Simulation summary

With a mean-field microkinetic model on rev-vdW-DF2 (worse than guessing on published processes), we obtain for thermal atomic layer deposition of Cu on Cu(111) using [CuCl]3 and Si2H6 (doses: 10 Pa for 2 s then 100 Pa for 10 s, with 5 s purges) (remark: this model missed its lab check; growth may be false or begin too cold, as the functionals may put it too far downhill; some by-products' volatility is assumed; self-limited growth, with solid Cu15Si4 favoured) a net Cu growth per cycle (100 °C) of 2.8 atoms/nm².